the study of adsorption in BEEF-vdW (on RPBE's structures) gives a PdIrO4(10-1) slab (P2/m, #10) (slab: large) a BEEF-vdW ensemble standard deviation of the OH adsorption energy of 0.22 eV.